A neutral Ti-on-Sn antisite (site 2 of 3) in TiSn3NbS10 (space group P3m1) (45-atom cell) was studied in HSE06+D3(BJ), where its density of electronic states g(E) within roughly 0.4 eV on either side of the Fermi level equals 0.177 states/eV per atom.

Substitutional arsenic on the germanium site (As_Ge) in GaGe2Bi (space group I-42d) (1 out of 16) was studied in GGA-PBEsol, where its density of electronic states g(E) within roughly 0.4 eV on either side of the Fermi level equals 0.212 states/eV per atom.

Within r2SCAN+SOC, a neutral carbon-on-nitrogen antisite (C_N) in Hf2TiC2N (space group P3m1) (calculated in a cell of 24 atoms) is found to have a density of electronic states g(E) within roughly 0.4 eV on either side of the Fermi level of 0.192 states/eV per atom.

Substitutional hafnium on the yttrium site (Hf_Y) (10-fold site) in Pd2Y3 (space group R-3) (1 out of 18) was studied in HISS, where its density of electronic states g(E) within roughly 0.4 eV on either side of the Fermi level equals 0.771 states/eV per atom.

Within TM, InZr4C2Se (space group P-6m2) is found to have a density of electronic states g(E) within roughly 0.4 eV on either side of the Fermi level of 0.254 states/eV per atom.

HgIn4Te3 (space group P2/c) was studied in r2SCAN+SOC, where its density of electronic states g(E) within roughly 0.4 eV on either side of the Fermi level equals 0.356 states/eV per atom.

Within HSE, Sn8Pt7Ni (space group P-3m1) (remark: doubtful) is found to have a density of electronic states g(E) within roughly 0.4 eV on either side of the Fermi level of 0.270 states/eV per atom.

Within r²SCAN, substitutional zinc on the palladium site (Zn_Pd) (site 2 of 2) in Au12Pd3V (space group P4/mmm) (1 out of 6) is found to have a density of electronic states g(E) within roughly 0.4 eV on either side of the Fermi level of 0.439 states/eV per atom, a spin polarization around the Fermi energy of 24.02 %, a net spin magnetic moment per cell of 6.253 μ_B and a max. atomic spin moment ms of 2.657 μ_B.